crystal	system	theory	remark	ΔBE(O 1s) relative to the O mean in the defect-free film [eV]
InGaZnO4 (amorphous, quench rate = 270 K/ps)	O atom (neighbours Ga at 1.88 Å (which has 4 O), Zn at 2.02 Å (4 O), Zn at 2.07 Å (4 O), In at 2.35 Å (5 O); 2.53 Å from the defect) at interstitial H (charge -1; as H on metal; nearest metals Zn at 1.6 Å, In at 1.8 Å, Ga at 2.5 Å, Zn at 3.0 Å and In at 3.2 Å)	r²SCAN ΔSCF	not checked against measurements; a learned potential made the glass; usually not the lowest form at this charge; without the cell's charged background, about 0.2 eV higher per unit of positive charge	0.23